| Compound | Space group | Case | Theory | Remark | Result |
|---|---|---|---|---|---|
| tetragonal ordered GaP0.25As0.75 | P-4m2 | Si atom occupying a P lattice site, on 1 of 4 sublattice sites | DFT (PBEsol) | - | ΔE_sub 1.46 eV |
| tetragonal GaRu4Sc5(101) slab | P4/mmm | 9.4 Å thick film | DFT (PBEsol) | - | WF 3.70 eV |
| YNi4B | P6/mmm | - | DFT (r2SCAN) | - | N(E) within ~0.4 eV of EF 0.558 states/eV per atom |
| tetragonal AuBaSn3(100) slab | I4mm | 10.0 Å thick film | PET-MAD-S 1.6 (machine-learned potential) | - | specific surface energy 0.51 J m⁻² |
| SrMgZn | - | (001) film, about 8 Å thick (on the ordered crystal's own axes) | LDA+U | - | N(E) within ~0.2 eV of EF 0.751 states/eV per atom |
| HfNb5C4 | P-1 | neutral C vacancy (next to 1 Hf and 5 Nb), 30-atom cell | DFT (r2SCAN) | - | N(E) within ~0.4 eV of EF 0.498 states/eV per atom |
| hexagonal Co3Zn | P-6m2 | - | hybrid DFT (HSE06) | doubtful: the cells may be in different spin or electronic states, so their differences needn't come from the stated change | net spin moment 1.32 Bohr magnetons per atom |
| orthorhombic Al4CrHf | Pmma | - | DFT (r2SCAN) | - | N(E) within ~0.4 eV of EF 0.427 states/eV per atom; spin polarization near EF -28.68 %; largest on-site spin moment 1.844 Bohr magnetons |
| monoclinic CrN6Ti5 | C2/m | - | DFT (PBEsol) | not the ground state | cell length a 5.123 Å; cell parameter along the b axis 8.883 Å; cell parameter along the c axis 5.117 Å |
| monoclinic Ba4In2O | P2_1/m | C atom occupying an O lattice site, on 1 of 4 sublattice sites | DFT (r2SCAN) | - | ΔE_sub 7.42 eV |
| lacunar spinel V4GeSe8 | F-43m | - | DFT (PBEsol) | - | bulk modulus 70 GPa |
| tetragonal BaPt4Si4(100) slab | I4/m | 8.4 Å thick film | hybrid DFT (HSE06) | - | WF 4.11 eV |
| tetragonal PdTiZr | P4/nmm | - | EAM (force field) | doubtful: it relaxed to a cell whose proportions differ from the given one's by over 8% | elastic stiffness coefficient c44 66.34 GPa; Poisson's ratio (Hill) 0.404; polycrystalline longitudinal sound velocity 4.858 km s⁻¹; transverse wave speed cT in a polycrystalline solid 1.954 km s⁻¹; Debye temperature from elastic constants 246.9 K |
| tetragonal FeS4Sc2 | I4_1/amd | neutral Cu interstitial, 28-atom host supercell, chemical potentials taken from the elemental phases | DFT (PBEsol) | - | formation enthalpy 0.12 eV |
| cubic Ba2H6Os | Fm-3m | neutral Ba vacancy, 36-atom host supercell, chemical potentials taken from the elemental phases | DFT (r2SCAN) | - | formation enthalpy 5.70 eV |
| MnFeIr2Co2Ga2 | P-4m2 | V substituting for Mn, 1 in 4 | DFT (r2SCAN) | - | N(E) within ~0.4 eV of EF 0.319 states/eV per atom; spin polarization near EF 30.17 %; cell spin magnetic moment 34.53 Bohr magnetons; largest on-site spin moment 3.570 Bohr magnetons |